Task: estimate the r²SCAN result for KLi3TiSe4 (R3m) (temperature: 600, doping: 21).
Answer: m*_cond (n-type, n = 10²¹ cm⁻³, T = 600 K) 4.18 m0, n-type Fermi surface complexity factor Nv*K* (10²¹ cm⁻³, 600 K) 1.1, best-axis power factor S²σ at optimal electron doping at 600 K for a relaxation time of 10 fs 28.2 μW/(cm K²), hole conductivity effective mass at p = 10²¹ cm⁻³ and 600 K 2.66 m0, hole complexity factor at 600 K and p = 10²¹ cm⁻³ 1.6 and (S²σ)_max for hole doping along the highest-PF axis (CRTA, τ = 10 fs, T = 600 K) 31.8 μW/(cm K²)

Q: What does r²SCAN give for rhombohedral CsNbF₆ (cesium hexafluoroniobate) (R3̄) (temperature: 600, doping: 21)?
A: The m*_cond (n-type, n = 10²¹ cm⁻³, T = 600 K) is 84.26 m0, the n-type Fermi surface complexity factor Nv*K* (10²¹ cm⁻³, 600 K) is 0.0, the best-axis power factor S²σ at optimal electron doping at 600 K for a relaxation time of 10 fs is 2.5 μW/(cm K²), the hole conductivity effective mass at p = 10²¹ cm⁻³ and 600 K is 35.43 m0, the hole complexity factor at 600 K and p = 10²¹ cm⁻³ is 0.2 and the (S²σ)_max for hole doping along the highest-PF axis (CRTA, τ = 10 fs, T = 600 K) is 8.7 μW/(cm K²).